Computed values

- S-substituted monoclinic HfO2(-111) (0.8 S/nm² on O sites, starting from the bare surface), recoil ejection of Hf from the surface, kick along the outward normal to the Hf atom, which has 5 Hf-O and 1 Hf-S bonds to the surface and lies 1.13 Å below the highest atom, 1.31 nm² cell at 0 K, one trajectory after a recoil of 17.93 eV, the departing fragment being the kicked atoms with any ligands that hung on them, less any that have broken away: r2SCAN molecular dynamics sum of the atomic-sphere magnetic moments of the departing fragment at 129.43 fs 0.00 μ_B, sum of the atomic-sphere magnetic moments of the departing fragment at 170.8 fs 0.00 μ_B, sum of the atomic-sphere magnetic moments of the departing fragment at 231.33 fs 0.00 μ_B, sum of the atomic-sphere magnetic moments of the departing fragment at 284.56 fs 0.00 μ_B
- reaction Ir(CH2CHCH2)(CO)3(g) + 1/3 NH3(g) → Ir(s) + 3/2 C2H2(g) + 3 CO(g) + 3/2 H2(g) + 1/6 N2(g): ωB97M(2) with measured sublimation enthalpies (remark: the same calculation in ωB97M-V missed its lab check) ΔrH(298 K) 5.04 eV
- amorphous mixed oxide of indium, gallium and zinc in the atomic proportions 2:1:2, Zn atom (bonded to 4 O; 2.87 Å from the defect) at interstitial H (charge +1; as a hydroxyl; nearest metals Zn at 2.4 Å, In at 2.7 Å, In at 2.7 Å, In at 2.8 Å and Zn at 2.9 Å): DFT-r2SCAN (remark: such values missed their lab check; a learned potential made the glass) nuclear quadrupole coupling constant C_Q of ⁶⁷Zn -26.2 MHz, asymmetry parameter η of the electric field gradient tensor 0.18
- clean (010) face of orthorhombic NiSi (Pnma, shortest axis b), F atom (in C4F5; bonded to C; F-C 1.40 Å) of reacted hexafluorobutadiene (split into C4F5 (on Ni and Si) and F (on Si)), coverage 0.89 per nm²: r2SCAN ΔSCF on r2SCAN+rVV10 geometries (remark: not checked against measurements; the thin slab distorts; the surface is metastable, as it has a lower form; other products may be lower) ΔEB(F 1s) + Φ(adsorbate-free surface), relative to gaseous C4F6 F bonded to C at 1.35 Å -4.02 eV, initial-state part of the F 1s shift (relative to F bonded to C in gaseous C4F6, F-C 1.35 Å, after adding the adsorbate-free surface's work function) -1.46 eV, final-state (screening) part of the F 1s shift (relative to F bonded to C in gaseous C4F6, F-C 1.35 Å, after adding the adsorbate-free surface's work function) -2.56 eV
- amorphous In-Ga-Zn oxide (In:Ga:Zn = 1:1:4), metal with a share of the trapped electrons at interstitial H (charge -1; with two electrons trapped on metals): LAK on r2SCAN geometries (remark: such values missed their lab check; a learned potential made the glass; most sites may ionize in a larger cell; most sites include a lasting rearrangement of the glass; most sites are probably less stable than at charge +1) zinc-67 quadrupolar coupling magnitude C_Q averaged across 15 sites where the atom is zinc 18.0 MHz, lowest absolute value of C_Q(⁶⁷Zn) across 15 Zn-occupied sites 11.5 MHz, maximum magnitude of the ⁶⁷Zn quadrupolar coupling constant C_Q over 15 sites where that atom is Zn 31.2 MHz, variability (1 SD) in the magnitude of the ⁶⁷Zn QCC (C_Q) across 15 Zn-occupied sites 5.9 MHz
- amorphous ZrO2 on an amorphous Al2O3 substrate, Zr atom (bonded to 4 O at 1.96 to 2.12 Å; 2.0 Å from the defect's centre; 0.7 Å into the amorphous ZrO2 from the interface) at an O vacancy (charge 0; 1.1 Å into the amorphous Al2O3 from the interface) in a stack: PBEsol ΔSCF on HSE06 geometries (remark: atoms' shifts narrowly missed their lab check; one small model of the interface) EB − ⟨EB⟩ for Zr 3d (average taken inside the amorphous ZrO2 without the defect) -0.73 eV, Zr 3d initial-state shift with respect to the average binding energy in the interior of the amorphous ZrO2 without the defect -0.57 eV, final-state contribution to the Zr 3d core-level shift relative to the mean line inside defect-free amorphous ZrO2 -0.16 eV
- Si(100)-(2×1), with one H on each dimer atom, then modified (H replaced by I: 6.8 per nm²), recoil ejection of SiI from the surface, kick along the outward normal to the group SiI as a whole, which has 3 Si-Si bonds to the surface and whose Si lies 2.45 Å below the highest atom, 1.18 nm² cell at 0 K, one trajectory after a recoil of 27.43 eV, the departing fragment being the kicked atoms with any ligands that hung on them, less any that have broken away: r2SCAN molecular dynamics departing fragment's kinetic energy normal to the surface at 9.01 fs 26.52 eV, departing fragment's kinetic energy normal to the surface at 18.32 fs 24.49 eV, departing fragment's kinetic energy normal to the surface at 27.76 fs 22.55 eV, departing fragment's kinetic energy normal to the surface at 37.35 fs 21.46 eV, departing fragment's kinetic energy normal to the surface at 47.11 fs 20.65 eV, departing fragment's kinetic energy normal to the surface at 57.09 fs 19.88 eV
- reaction H2O* + O* → 2 OH* on Rh(211) precovered with 7.5 O per nm², 1.07 nm² cell: harmonic transition-state theory on rev-vdW-DF2 (remark: this method missed its lab check on clean surfaces' barriers; the layer rearranges into a higher form than its reference, and a lower one may exist) log10(kf/s⁻¹) at 200 °C, per site at unit coverages 11.3, log10(kf/s⁻¹) at 300 °C, per site at unit coverages 11.5, log10(kf/s⁻¹) at 400 °C, per site at unit coverages 11.5, 300 °C reverse rate constant per site at unit coverages, log10(k/s⁻¹) 5.8
- amorphous Al2O3 with 7.2 F per nm², surface Al atom (bonded to F and 4 O, and to O of the adsorbate; 1.8 Å below the adsorbate-free surface's top heavy atom) beside intact adsorbed W(CO)6, coverage 0.90 per nm²: r2SCAN+rVV10 (remark: one small patch, and a learned potential made the glass; the surface is metastable, as it has a lower form) Al-F bond distance 1.81 Å, shortest Al–O bond length 1.82 Å, longest Al–O bond length 2.02 Å, d(Al–O_ads) 2.05 Å
- aniline adsorbed on GaN(0001), with three F for every four top Ga atoms, coverage 0.95 per nm², intact: r2SCAN+rVV10 (remark: the slab has an unscreened polarization field; a bond of the surface opens) net atoms-in-molecules (Bader) charge on the adsorbate 0.50 e, vacuum-level change caused by the adsorbate -0.71 eV
- Hf2Si2O5N2 glass, reaction Hf-O + H2 → Hf-H + H-O of one molecule with one Hf-O bond, mean over 3 typical bonds: PBE0-D3(BJ) on r2SCAN+rVV10 geometries (remark: barely checked against measurements; a learned potential made the glass; probably about 0.2 eV too low, to judge by coupled cluster on molecules; the search is unsure in glasses with a metal; at some sites the attacked bond doesn't fully break) barrier height ΔE‡ relative to the infinitely separated molecule and glass 1.94 eV
- Ti2CN (I41/amd), Li migration by the vacancy mechanism, an ordered alloy, on Ti's site, paired with a vacancy of Ti: DFT-r2SCAN Q_Bader(Li), lowest-energy state 0.88 e, magnetic moment of the lithium atom in the minimum-energy configuration 0 μ_B, relaxation volume in the lowest-energy state -2.5 Å³, nearest lithium-carbon separation in the lowest-energy state 2.18 Å, nearest lithium-nitrogen separation in the lowest-energy state 2.18 Å